DFT results

Calculations on a free-standing (010) film of 6 cation layers cut from monoclinic (P21/c) ZrO2 (with 2 H2O taken up on each face per 27 Å² cell) with r2SCAN+rVV10 (remark: not checked against measurements) yield an energy relative to the bulk monoclinic (P21/c) phase and free H2O at 0 K of -39.3 meV per cation. With r2SCAN+rVV10, we obtain for a free-standing (100) film of 6 cation layers cut from monoclinic (P21/c) Hf0.5Zr0.5O2 (Hf and Zr in alternate planes, with 2 H2O taken up on each face per 27 Å² cell) (remark: not checked against measurements) an energy relative to the bulk monoclinic (P21/c) phase and free H2O at 0 K of -27.0 meV per cation. Calculations on a free-standing (100) film of 8 cation layers cut from polar orthorhombic (Pca21) HfO2 (polar axis c, with 2 H2O taken up on each face per 25 Å² cell) with HSE06 on r2SCAN+rVV10 geometries (remark: not checked against measurements) yield an energy relative to the bulk monoclinic (P21/c) phase and free H2O at 0 K of 76.1 meV per cation and an energy of the crystal that it was cut from relative to the bulk monoclinic (P21/c) phase of 72.4 meV per cation.